Simulation summary

orthorhombic IrCs2OCl5 [No. 63] by r2SCAN+rVV10 -> second-order elastic constant C11 37.4 GPa, second-order elastic constant C12 12.7 GPa, second-order elastic constant C13 15.8 GPa, second-order elastic constant C22 26.0 GPa, second-order elastic constant C23 14.1 GPa, second-order elastic constant C33 27.4 GPa
orthorhombic C2H8Cl2MnN4O2 [No. 45] by r2SCAN+rVV10 -> E_f -0.77 eV atom⁻¹
triclinic (C4H8O2S2)(C4H6O4) [No. 2] by HSE06 -> theoretical E_g^dir 6.09 eV, theoretical fundamental gap including spin–orbit effects 6.04 eV
monoclinic FeMgAc2O6 [No. 12] by r2SCAN+U -> V_zz at the Mg nucleus -1.36 ×10²¹ V/m², magnesium electric field gradient (EFG) asymmetry parameter 0.13, magnitude of the Mg quadrupole coupling constant 6.53 MHz, maximum magnesium nuclear quadrupole resonance (NQR) frequency 1.95 MHz, V_zz at the Fe nucleus -0.67 ×10²¹ V/m², iron electric field gradient (EFG) asymmetry parameter 0.47
orthorhombic InPt2Ca6 [No. 71] by r2SCAN -> net spin moment 0.07 μB per atom
tetragonal niobium oxide phosphate [No. 85] by r2SCAN -> Nb 4d electron count per atom (filled states) 2.6, centre of gravity of the occupied Nb 4d states with respect to the top of the valence band -3.70 eV, P 3p electron count per atom (filled states) 1.0, centre of gravity of the occupied P 3p states with respect to the top of the valence band -5.39 eV, O 2p electron count per atom (filled states) 4.9, centre of gravity of the occupied O 2p states with respect to the top of the valence band -2.74 eV
tetragonal InPt2CaGe [No. 129] by r2SCAN -> wavelength at the reflectance minimum 690 nm, dip reflectivity R_dip 62 %
MnCo5 [Cmmm] by r2SCAN -> worst-axis ρ_0λ 12.5 ×10⁻¹⁶ Ω m², spin polarization of the current 54 %